Q: What does r²SCAN+SOC give for ScLiGaAl in Pmmm?
A: The electronic DOS in a window of about ±0.2 eV centered on the Fermi energy is 0.449 states/eV per atom and the mean Fermi velocity ⟨v_F⟩ is 5.541 10⁵ m/s.